clean (111) surface of copper, reaction SiH3(NiPr2) → C6H16NSi* + H* (by C-H scission; SiH3(NiPr2) = (diisopropylamino)silane), slab cell with a surface area of 0.88 nm² / r²SCAN+rVV10 / Bader charge of the reacting C atom at the transition state: 0.53 e / Bader charge of the reacting H atom at the transition state: -0.27 e
bare Ru(0001), reaction RuCpEt(CO)2 → Ru(C5H5)Et(CO)* + CO* (RuCpEt(CO)2 = dicarbonyl(cyclopentadienyl)(ethyl)ruthenium) at a full inhibitor layer of (dimethylamino)trimethylsilane (bound by SiMe3(NMe2) → SiC5H14N* + ½ H2; 1.9 per nm²), less one molecule per cell,, 1.57 nm² cell / r²SCAN+rVV10 / Bader charge of the reacting C atom at the transition state: 0.38 e
α-cristobalite SiO2(101) with 4.9 single Si-OH groups per nm², reaction O-Ta(NMe2)4* + H → O-Ta(NMe2)3(NMeCH2)* + H2 (hydrogen abstraction by a radical; following O-H* + Ta(NMe2)5 → O-Ta(NMe2)4* + HNMe2; the grafted Ta is bonded to one O of the surface), lateral cell area of 1.63 nm² / r²SCAN+rVV10 / Bader charge of the reacting C atom at the transition state: 0.35 e
bare W(110), reaction MoCp2H2 → C10H11Mo* + H* (by C-H scission; MoCp2H2 = bis(cyclopentadienyl)dihydridomolybdenum) at a full inhibitor layer of butanethiol (bound by BuSH → C4H9* + S* + ½ H2; 2.7 per nm²), 1.48 nm² cell / r²SCAN+rVV10 (remark: the inhibitors move aside, over an unknown barrier) / Bader charge of the reacting C atom at the transition state: -0.45 e / Bader charge of the reacting H atom at the transition state: -0.10 e
clean (110) surface of molybdenum, reaction EtI → I* + C2H5* (EtI = iodoethane), slab cell with a surface area of 1.12 nm² / r²SCAN+rVV10 / Bader charge of the reacting C atom at the transition state: -0.10 e / Bader charge of the reacting I atom at the transition state: -0.30 e